DFT results

AgCuCdSnSeS3 [No. 1] by PET-OMat-S (machine-learned potential) => bulk modulus 54 GPa
K4TeSe [No. 123] by PBEsol+D3(BJ)-ATM => shear modulus (Hill average) 7.79 GPa, Young's modulus (Hill average) 20.44 GPa, elastic constant C11 28.11 GPa, elastic constant C12 13.16 GPa, elastic constant C13 12.72 GPa
CaCo2SiSb [I4mm] by r2SCAN => lattice constant a 3.975 Å, lattice constant c 10.77 Å, density 6.007 g/cm³, mean distance to the nearest neighbour 2.460 Å, shortest distance from Sb to its first shell of neighbours 2.484 Å, longest distance from Sb to its first shell of neighbours 2.484 Å
Ba6Sr2MgCa3 [Imm2], +1.5% uniaxial strain along [100] by r2SCAN (remark: without LO-TO splitting) => highest zone-center phonon frequency 123 cm⁻¹